Within one-shot HSE06 on r²SCAN+rVV10 orbitals and geometries, a slab model of the orthorhombic Pca21 HfO₂ (111) surface (free-standing, 5 cation layers) (polar axis c, with 4 H2O taken up on each face per 45 Å² cell) (remark: the same calculation in r2SCAN+rVV10 missed its lab check; includes the effect of the field from its faces' net charge) is found to have an E_ads per H₂O on the clean slab (negative if exothermic) of -1.012 eV.
Within one-shot HSE06 on r²SCAN+rVV10 orbitals and geometries, a slab model of the orthorhombic Pca21 ZrO₂ (001) surface (free-standing, 6 cation layers) (polar axis c, 1×2 cell, with 3 × (OH⁻ added on the positive face and H⁺ added on the negative face) per 53 Å² cell) (remark: not checked against measurements; includes the effect of the field from its faces' net charge; rough, as the bare film leaves this phase) is found to have a H₂O uptake energy of the bare film, normalised to the number of charge pairs placed on its faces (negative if favourable) of -1.575 eV.
a slab model of the orthorhombic Pca21 Hf₀.₅Zr₀.₅O₂ (011) surface (free-standing, 8 cation layers) (polar axis c, Hf and Zr in alternate planes, with 1 × (O²⁻ added on the positive face and O²⁻ taken off on the negative face) per 37 Å² cell) was studied in HSE06 on r²SCAN+rVV10 geometries (remark: not checked against measurements; includes the effect of the field from its faces' net charge; it may have no barrier to the lower form; rough, as the bare film leaves this phase; only metastable), where its formation energy per surface charge pair, referenced to the bare film (negative values are favorable) equals 2.046 eV.